Calculated properties

r2SCAN meta-GGA predicts that monoclinic SrCa₄O₅ (0 1 0) in C2/m (top layer SrCa₄O₅, then SrCa₄O₅, from the bulk band edges) has an ionization potential (IP) of 4.23 eV.
HSE06 hybrid DFT predicts that monoclinic La₃WO₇ (0 0 1) in P2₁/m (top layer half a plane of O, then O, from the bulk band edges) has an ionization potential (IP) of 3.59 eV.
HSE06 hybrid DFT gives tetragonal Cu₂GaBSe₄ (1 0 1) in I4̄ (top layer Se, then Ga, from the bulk band edges) an ionization potential (IP) of 5.57 eV.
r2SCAN+rVV10 predicts that tetragonal AgCuCdSiTe₄ (1 0 3) in I4̄ (top layer Te, then Si, from the bulk band edges) has an ionization potential (IP) of 4.99 eV.
HSE06 hybrid DFT gives rhombohedral iron(III) fluoride (112̄0) (top layer 2 F, then F, from the bulk band edges) an ionization potential (IP) of 12.14 eV.
HSE06 hybrid DFT predicts that orthorhombic Ag₂MgGeS₄ (1 2 0) in Pmn2₁ (top layer AgS, then Mg, S and S, from the bulk band edges) has an ionization potential (IP) of 6.16 eV.
r2SCAN meta-GGA gives the (131) surface of Mg5CdS6 in C2/m (ending in Mg5CdS6 over Mg5CdS6, from the bulk band edges) an ionization potential (IP) of 5.36 eV.
HSE06 hybrid DFT gives the (100) surface of RuGa3 in P42/mnm (ending in half a plane of Ga over RuGa2, from the bulk band edges) an ionization potential (IP) of 4.84 eV.
HSE06 hybrid DFT gives the (010) surface of MgCd2Se3 in Imm2 (ending in CdSe over MgSe, from the bulk band edges) an ionization potential (IP) of 6.64 eV.
HSE06 hybrid DFT gives the (101) surface of BaSr3Ti4O12 in P4/mmm (ending in O (out of TiO2) over Sr (out of SrO), O (out of TiO2), Sr (out of SrO), TiO2 and SrO, from the bulk band edges) an ionization potential (IP) of 5.11 eV.
r2SCAN meta-GGA gives half-Heusler TmNiBi (1 0 0) (top layer half a plane of Ni, then TmBi, from the bulk band edges) (remark: 4f levels left out) an ionization potential (IP) of 3.61 eV.
r2SCAN meta-GGA gives monoclinic MgSi₁₆O₃₂ (1 1 0) in P2/m (top layer Si (out of Si₂O₃), then SiO₃ (out of Si₂O₃) and O, from the bulk band edges) an ionization potential (IP) of 4.99 eV.
r2SCAN meta-GGA gives triclinic Ag₂Te₄O₁₁ (0 1 0) in P1̄ (top layer half a plane of O, then half a plane of O and O, from the bulk band edges) an ionization potential (IP) of 7.43 eV.
HSE06 hybrid DFT gives the (001) surface of InAl7N8 in Cm (ending in Al2N over N, from the bulk band edges) an ionization potential (IP) of 6.75 eV.
r2SCAN+rVV10 gives the (010) surface of CuMgInTe3 in Cm (ending in CuMgInTe3 over CuMgInTe3, from the bulk band edges) an ionization potential (IP) of 4.90 eV.
r2SCAN+rVV10 gives monoclinic SrAgBiSe₃ (1 0 1̄) in P2₁/m (top layer Sr, then Se, from the bulk band edges) an ionization potential (IP) of 3.59 eV.